Simulation summary

β-Si3N4(0001) in P63/m (slab thickness = 4.4 Å) was studied in HSE06@PBE, where its electron affinity χ equals 4.1 eV. Experiment gives Si3N4 (amorphous) an electron affinity of 2 eV.
Within GGA-PBEsol, tetragonal ordered Hf0.5Zr0.5Se2(100) in I-4m2 (slab thickness = 7.9 Å) (remark: doubtful: the cell's symmetry or starting geometry may have kept it from a lower structure) is found to have an electron affinity χ of 5.1 eV.
The (0001) surface of β-Sn3N4 in P63/m (8.6 Å film) was studied in GGA-PBEsol (remark: doubtful: the cell's symmetry or starting geometry may have kept it from a lower structure), where its electron affinity χ equals 5.7 eV.
The (010) surface of GeSi2N4 in P21/m (7.5 Å film) was studied in PBE0@PBE, where its electron affinity χ equals 4.1 eV.